Simulation summary

[r2SCAN+rVV10] α-cristobalite SiO2(101) with 4.9 NH2 per nm², etch step (*O)SiF3 + HF(g) + H2O(g) → *OH + H2O(g) + SiF4(g) (HF breaking the last Si-O back bond, with H2O as the proton's relay; once the site has reacted with 2 HF), 1.63 nm² cell (remark: this method missed its lab check on barriers; a higher saddle may lie on the way; a lower path may exist; a proton is already shared or passed in the adsorbed state; the saddle covers only a later part of the step; the surface is metastable, as it has a lower form): intrinsic activation barrier (referenced to the adsorbed reactants) = 0.70 eV